First-principles data

Compound	System	Method	Length of the As-C bond before it breaks [Å]
otherwise clean AlAs(001)-c(4×4)β	reaction CH3* → CH3(g) (desorption of a radical) at a surface As atom, a neighbouring As bears nothing, the dimer is the middle one of its block, 1.28 nm² cell	r2SCAN+rVV10	1.96